Calculated properties

According to r2SCAN + a Boltzmann size-effect model, orthorhombic In1 Lu2 Ni2 [Cmmm, No. 65] ((100) top surface, current in that plane and perpendicular to [001], single crystal with fully diffuse surfaces, with the a axis shorter than b) (remark: not checked against measurements; its bulk resistivity comes from a calculation that missed its lab check) has an electrical resistivity at T = 295 K for a square cross-section interconnect line with 5 nm width of 75.6 μΩ-cm, an electrical resistivity at T = 295 K for a square cross-section interconnect line with 10 nm width of 55.7 μΩ-cm and an electrical resistivity at T = 295 K for a square cross-section interconnect line with 20 nm width of 45.0 μΩ-cm. At the PBEsol + a Boltzmann size-effect model level, orthorhombic Al1 Lu1 Si1 [Cmcm, No. 63] (averaged over orientations, single crystal with fully diffuse surfaces) (remark: not checked against measurements; its bulk resistivity comes from a calculation that missed its lab check) shows an electrical resistivity at T = 295 K for a square cross-section interconnect line with 5 nm width of 59.9 μΩ-cm, an electrical resistivity at T = 295 K for a square cross-section interconnect line with 10 nm width of 38.5 μΩ-cm, an electrical resistivity at T = 295 K for a square cross-section interconnect line with 20 nm width of 27.7 μΩ-cm and an electrical resistivity at T = 295 K for a square cross-section interconnect line with 50 nm width of 21.2 μΩ-cm.